Simulation summary

## bare TiN(100) surface, reaction C4H7O2* → C3H7* + CO2 at a full inhibitor layer of butanoic acid (bound by nPrCOOH → C4H7O2* + ½ H2; 5.6 per nm²), surface cell area 1.78 nm²
r²SCAN+rVV10 results
C-C distance at the transition state, for a bond that the reaction breaks: 2.34 angstrom
O-Ti interatomic distance at the TS geometry (shorter of two bonds broken in the reaction): 2.10 angstrom
longer of the two scissile O–Ti bond lengths in the TS geometry: 4.50 angstrom
lower bound on the saddle-point imaginary frequency: 427 cm⁻¹

## a-Al2O3 with a surface OH coverage of 7.2 per nm², reaction WOCl4 → WOCl3* + Cl* at a full inhibitor layer of aniline (bound by aniline + OH* → C6H6N* + H2O; 4.5 per nm²), less one molecule per cell,, lateral cell area 1.11 nm², under 10 Pa of gas
transition-state theory on HSE06-D3(BJ)//r²SCAN+rVV10 results
remark: not checked against measurements; from a constrained structure, not a true saddle; its electronic state is in doubt; one patch of a glass that a learned potential made; the product can fall back, so it assumes a further step that takes 1 s; the slab has a lower form; with estimated vibrations
log10(r_net / s⁻¹) per site at 250 °C, competing reactions neglected: -26.5
log10(r_net / s⁻¹) per site at 400 °C, competing reactions neglected: -23.9
log10(r_net / s⁻¹) per site at 550 °C, competing reactions neglected: -22.3

## Si(110) surface with each topmost Si atom capped by one hydrogen atom, reaction Si-H* + Si3H8 → Si-SiH3* + SiH3(SiH3), surface cell area 1.25 nm²
HSE06-D3(BJ)//r²SCAN+rVV10 results
remark: r2SCAN+rVV10 missed its lab check on barriers
energy barrier with respect to the adsorbed state: 2.37 eV
E_TS − E(separated reactants): 1.87 eV

## a-SiO2 with a surface OH coverage of 4.1 per nm², MoO2Cl2 adsorbed on a full inhibitor layer of octylphosphonic acid (bound by OctPO3H2 + OH* → PC8H18O3* + H2O; 4.1 per nm²), less one molecule per cell,, surface cell area 1.45 nm²
r²SCAN+rVV10 results
remark: one patch of a glass that a learned potential made; the reference layer relaxed to a lower form; the slab has a lower form
smallest separation between an Mo atom of the molecule and an H atom of an inhibitor: 3.07 angstrom
precursor Mo height above the top non-hydrogen atom of the undisturbed layer: 0.3 angstrom
adsorbate net charge from Bader analysis: -0.01 e

## W(110) surface covered by half a monolayer of oxygen on triply coordinated sites in a (2×1) pattern, reaction [C2H6N]* + HfCl4 → Cl* + [C2H6N]HfCl3* at a full inhibitor layer of (dimethylamino)trimethylsilane (bound by SiMe3(NMe2) → SiC3H9* + C2H6N*; 1.2 per nm²), lateral cell area 1.70 nm², under 10 Pa of gas
transition-state theory on rev-vdW-DF2//r²SCAN+rVV10 results
remark: not checked against measurements; a higher saddle may lie on the way; an unconfirmed saddle; other bonds change too; with estimated vibrations
Arrhenius E_a of the reaction from the adsorbed state at 250 °C: 1.18 eV
base-10 logarithm of the unimolecular rate constant from the adsorbed state in s⁻¹ at 250 °C: 1.8
log10 of the backward rate constant (s⁻¹) at 250 °C: 0.0
log10 of the forward rate per site in s⁻¹ at 250 °C, ignoring the reverse reaction: 1.0

## bare CoSi2(111) with the surface stacking sequence Si/Co/Si, reaction MoCl5 → MoCl4* + Cl* at a full inhibitor layer of aniline (bound by aniline → C6H6N* + H*; 3.6 per nm²), surface cell area 1.10 nm²
rev-vdW-DF2//r²SCAN+rVV10 results
remark: not checked against measurements; an unconfirmed saddle
E_TS − E(separated reactants): -0.45 eV
transition-state destabilization by the inhibitor (positive if raised), inhibited minus uninhibited surface at their respective best sites: 1.91 eV

## hydroxylated rutile SnO2(110), with 4.7 terminal OH and 4.7 bridging OH per nm², reaction O-H* + Ru(EtCp)2 → O-Ru(EtCp)* + EtCpH (Ru(EtCp)2 = bis(ethylcyclopentadienyl)ruthenium) at a full inhibitor layer of (dimethylamino)trimethylsilane (bound by SiMe3(NMe2) + H* → SiC3H9* + C2H7N; 2.3 per nm²), surface cell area 1.29 nm²
HSE06-D3(BJ)//r²SCAN+rVV10 results
remark: not checked against measurements; from a constrained structure, not a true saddle; its electronic state is in doubt; sensitive to the slab's thickness
E_TS − E(separated reactants): 6.02 eV
energy barrier with respect to the adsorbed state: 6.58 eV
transition-state destabilization by the inhibitor (positive if raised), inhibited minus uninhibited surface at their respective best sites: 4.44 eV

## a-HfO2 with a surface OH coverage of 6.7 per nm², reaction HfCl4 → HfCl3* + Cl* at a full inhibitor layer of 1,2,4-triazole (bound by triazole + OH* → C2H2N3* + H2O; 4.2 per nm²), lateral cell area 1.19 nm², under 10 Pa of gas
transition-state theory on HSE06-D3(BJ)//r²SCAN+rVV10 results
remark: not checked against measurements; one patch of a glass that a learned potential made; the product can fall back, so it assumes a further step that takes 1 s; with estimated vibrations
log10(r_net / s⁻¹) per site at 150 °C, competing reactions neglected: -15.7
log10(r_net / s⁻¹) per site at 250 °C, competing reactions neglected: -12.4
log10(r_net / s⁻¹) per site at 350 °C, competing reactions neglected: -12.0

## clean (111) facet of Rh, tricarbonyl(trimethylenemethane)ruthenium adsorbed on a full inhibitor layer of aniline (bound by aniline → C6H6N* + ½ H2; 3.0 per nm²), less one molecule per cell,, surface cell area 0.99 nm²
r²SCAN+rVV10 results
remark: r2SCAN+rVV10's magnetism here may be an artefact
shortest hydrogen–rhodium distance, from the molecule to the surface: 2.65 angstrom
precursor Ru height above the top non-hydrogen atom of the undisturbed layer: 2.9 angstrom
adsorbate net charge from Bader analysis: -0.05 e

## bare Ru(0001), RuO4 adsorbed on a full inhibitor layer of butyltrihydroxysilane (bound by Si(nBu)(OH)3 → SiC4H11O3* + ½ H2; 5.1 per nm²), less one molecule per cell,, 1.57 nm² cell
r²SCAN+rVV10 results
remark: not checked against measurements; the adsorbed precursor is ionized, so this holds only at about one per cell; the reference layer relaxed to a lower form
molecular ΔE_ads (negative for binding): -1.28 eV

## uncovered cubic TaN(100) in a distorted form, reaction MoO2Cl2 → MoO2Cl* + Cl* at a full inhibitor layer of bis(dimethylamino)dimethylsilane (bound by SiMe2(NMe2)2 → SiC4H12N* + C2H6N*; 1.3 per nm²), less one molecule per cell,, surface cell area 1.54 nm²
rev-vdW-DF2//r²SCAN+rVV10 results
remark: not checked against measurements; its electronic state is in doubt; other bonds change too; the ideal slab's distortion is peculiar to this cell
reaction energy to the adsorbed products, relative to the separated reactants: -6.28 eV

## OH-terminated disordered RuO2 layer on Ru(0001) at 3.8 OH/nm², modelling native ruthenium oxide, reaction C4H12NSi* + H2 → C4H13NSi + H* at a full inhibitor layer of bis(dimethylamino)dimethylsilane (bound by SiMe2(NMe2)2 + H* → SiC4H12N* + C2H7N; 1.9 per nm²), surface cell area 1.57 nm²
r²SCAN+rVV10 results
remark: this method missed its lab check on layers' densities and losses; one patch of a glass that a learned potential made; the reference surface relaxed to a lower form
energy barrier with respect to the adsorbed state: 2.01 eV
E_TS − E(separated reactants): 1.96 eV
reaction energy to the adsorbed products, relative to the separated reactants: 0.52 eV
reaction energy from the separated reactants to the separated products: 2.53 eV
reaction energy from the separated reactants to the separated products, with the surface annealed: 2.32 eV
desorption energy of the gaseous by-product: 2.01 eV

## bare Mo(110), reaction MoF6 → MoF4* + F* + F* at a full inhibitor layer of trimethoxy(propyl)silane (bound by Si(nPr)(OMe)3 → SiC5H13O2* + CH2O* + ½ H2; 2.0 per nm²), 1.54 nm² cell, gas at 10 Pa
transition-state theory on optB88-vdW//r²SCAN+rVV10 results
remark: not checked against measurements; from a constrained structure, not a true saddle; the adsorbed precursor is ionized, so this holds only at about one per cell; the inhibitors move aside, over an unknown barrier; the rate leaves out the wait in a deeper state, so may be far too fast; the top may be a constrained point on the way into the layer; with estimated vibrations
log10(r_net / s⁻¹) per site at 250 °C, competing reactions neglected: 4.2
log10(r_net / s⁻¹) per site at 400 °C, competing reactions neglected: 4.1
log10(r_net / s⁻¹) per site at 550 °C, competing reactions neglected: 4.1

## clean (110) facet of Cu, tetrakis(dimethylamido)hafnium adsorbed on a full inhibitor layer of aniline (bound by aniline → C6H6N* + ½ H2; 3.7 per nm²), surface cell area 1.08 nm²
r²SCAN+rVV10 results
smallest separation between an Hf atom of the molecule and an H atom of an inhibitor: 3.21 angstrom
precursor Hf height above the top non-hydrogen atom of the undisturbed layer: 2.2 angstrom
adsorbate net charge from Bader analysis: 0.01 e

## bare Cu(111) against bare a-HfO2, initial uptake of (cyclopentadienyl)tris(dimethylamido)hafnium with no inhibitor, precursor gas at 10 Pa
transition-state theory on rev-vdW-DF2//r²SCAN+rVV10 (no better than guessing on published processes) results
remark: this method missed its lab check on sticking probabilities; first steps on ideal surfaces, not a film's selectivity; one patch of a glass that a learned potential made; this approach missed its lab check on selectivity; uptake on Cu(111) may be too high; uptake on bare HfO2 may be too high
lg of the Cu(111)/bare HfO2 uptake rate ratio at 150 °C: -1.6
lg of the Cu(111)/bare HfO2 uptake rate ratio at 250 °C: -2.5
lg of the Cu(111)/bare HfO2 uptake rate ratio at 350 °C: -3.1

## bare NiAl(110), reaction Hf(NMe2)4 → Hf(NMe2)3* + NMe2* (Hf(NMe2)4 = tetrakis(dimethylamido)hafnium) at a full inhibitor layer of butanethiol (bound by BuSH → C4H9S* + ½ H2; 6.5 per nm²), 0.92 nm² cell, gas at 10 Pa
transition-state theory on optB88-vdW//r²SCAN+rVV10 results
remark: not checked against measurements; a surface atom is drawn up, over an unknown barrier; an inhibitor lifts off the surface, over an unknown barrier; an unconfirmed saddle; crowded by its periodic images; includes a rearrangement of the surface; with estimated vibrations
base-10 logarithm of the unimolecular rate constant from the adsorbed state in s⁻¹ at 250 °C: -7.4

## Si0.5Ge0.5(100) carrying OH on the Si and H on the Ge of each dimer, alternately on either side of the row, reaction Ge-H* + Hf(NMe2)4 → Ge-Hf(NMe2)3* + HNMe2 (Hf(NMe2)4 = tetrakis(dimethylamido)hafnium), surface cell area 1.22 nm²
rev-vdW-DF2//r²SCAN+rVV10 results
remark: not checked against measurements; one random arrangement of the alloy
reaction energy to the adsorbed products, relative to the separated reactants: -1.24 eV
reaction energy from the separated reactants to the separated products: -0.38 eV
reaction energy from the separated reactants to the separated products, with the surface annealed: -0.52 eV
desorption energy of the gaseous by-product: 0.86 eV

## clean (0001) facet of Co, reaction [C6H5N]H* + CoCp(CO)2 → [C6H5N]Co(CO)2* + CpH (CoCp(CO)2 = dicarbonyl(cyclopentadienyl)cobalt) at a full inhibitor layer of aniline (bound by aniline → C6H6N* + ½ H2; 2.0 per nm²), surface cell area 1.47 nm²
rev-vdW-DF2//r²SCAN+rVV10 results
remark: not checked against measurements
E_TS − E(separated reactants): 0.89 eV
energy barrier with respect to the adsorbed state: 1.60 eV
reaction energy to the adsorbed products, relative to the separated reactants: 0.41 eV
reaction energy from the separated reactants to the separated products: -0.37 eV

## amorphous Ta2O5 with 4.7 OH per nm², reaction Ru(tmm)(CO)3 → Ru(tmm)(CO)2* + CO (Ru(tmm)(CO)3 = tricarbonyl(trimethylenemethane)ruthenium) at a full inhibitor layer of butylphosphonic acid (bound by BuPO3H2 + OH* → PC4H10O3* + H2O; 4.7 per nm²), less one molecule per cell,, 1.27 nm² cell
ωB97M-V//r²SCAN+rVV10 results
remark: not checked against measurements; a surface atom is drawn up, over an unknown barrier; one patch of a glass that a learned potential made; the reference layer relaxed to a lower form; the slab has a lower form
reaction energy from the separated reactants to the separated products: 2.24 eV

## Cu2O(100) with 5.6 bridging OH per nm² (a model of copper's native oxide), carrying the product of O-H* + Ru(acac)2(CO)2 → O-Ru(acac)(CO)2* + Hacac, H2 adsorbed, surface cell area 1.43 nm²
transition-state theory on rev-vdW-DF2//r²SCAN+rVV10 results
remark: not checked against measurements; the precursor's own reaction is doubtful; the reference surface relaxed to a lower form
activation energy of non-dissociative desorption at 250 °C (Arrhenius): 0.42 eV
common logarithm of k_des in s⁻¹ for the molecularly adsorbed species leaving intact at 150 °C: 10.5
common logarithm of k_des in s⁻¹ for the molecularly adsorbed species leaving intact at 250 °C: 11.5
common logarithm of k_des in s⁻¹ for the molecularly adsorbed species leaving intact at 350 °C: 12.1
common logarithm of k_des in s⁻¹ for the molecularly adsorbed species leaving intact at 450 °C: 12.6

## H/Ge(100)-(2×1) at one H per dimer atom, reaction Ge-H* + MoF6 → Ge-F* + MoHF5, surface cell area 1.28 nm²
r²SCAN+rVV10 results
remark: this method missed its lab check on barriers; a higher saddle may lie on the way; an electron probably moves on adsorption; the path was followed in a higher electronic state
energy barrier with respect to the adsorbed state: 0.98 eV

## amorphous Si3N4 surface with 4.3 F atoms and 4.3 NH groups per nm², reaction Ru(dmbd)(CO)3 → Ru(dmbd)(CO)2* + CO (Ru(dmbd)(CO)3 = tricarbonyl(2,3-dimethylbutadiene)ruthenium), surface cell area 1.16 nm²
r²SCAN+rVV10 results
remark: not checked against measurements; its edge-sharing tetrahedra may be unusually reactive; one patch of a glass that a learned potential made; the slab has a lower form
reaction energy from the separated reactants to the separated products: 0.74 eV

## bare tetragonal W2N(001), of the β-Mo2N type, reaction Ru(tmm)(CO)3 → Ru(tmm)(CO)2* + CO* (Ru(tmm)(CO)3 = tricarbonyl(trimethylenemethane)ruthenium), 1.46 nm² cell
r²SCAN+rVV10 results
remark: this method missed its lab check on barriers; an unconfirmed saddle; the adsorbed molecule has a nearly broken bond; the saddle may be that of another motion; the slab has a lower form
energy barrier with respect to the adsorbed state: 0.74 eV

## H-terminated Si(100)-(2×1) (one H per dimer atom) vs. a-HfO2 (6.7 OH/nm²), initial uptake of MoO2Cl2 with no inhibitor, precursor gas at 10 Pa
transition-state theory on rev-vdW-DF2//r²SCAN+rVV10 (no better than guessing on published processes) results
remark: this method missed its lab check on sticking probabilities; first steps on ideal surfaces, not a film's selectivity; one patch of a glass that a learned potential made; the limits are for a further step that takes 1 s or no time; this approach missed its lab check on selectivity; uptake on H-terminated Si may be too low
lower limit of the log10 uptake rate ratio (H-terminated Si/HfO2) at 250 °C: -11.4
lower limit of the log10 uptake rate ratio (H-terminated Si/HfO2) at 400 °C: -9.6
lower limit of the log10 uptake rate ratio (H-terminated Si/HfO2) at 550 °C: -8.1
upper bound of log₁₀ of the uptake rate on hydrogen-terminated silicon relative to HfO2 at 250 °C: -7.9
upper bound of log₁₀ of the uptake rate on hydrogen-terminated silicon relative to HfO2 at 400 °C: -7.1
upper bound of log₁₀ of the uptake rate on hydrogen-terminated silicon relative to HfO2 at 550 °C: -6.2